Simulation summary

hydrogen-terminated Si(001) 2×1 surface, band of the twist of SiH2 bonded to two Si (2 modes per cell) at the reacting site before the step H* + H* → H2(g) (with both atoms from the first of two neighbouring top atoms that aren't dimerised (SiH-H and SiH-H); each site atom also has an outer H), 2.4 nm² surface cell
functional: GGA-PBEsol
harmonic vibrational frequency (intensity-weighted average): 577 cm⁻¹

amorphous SiO₂ with 4.1 OH/nm², band of the O-H stretch of weakly hydrogen-bonded OH bonded to Si (one mode per cell), 1.5 nm² surface cell
functional: GGA-PBEsol
remark: such values missed their lab check in r2SCAN+rVV10; one small patch, and a learned potential made the glass
harmonic frequency: 3610 cm⁻¹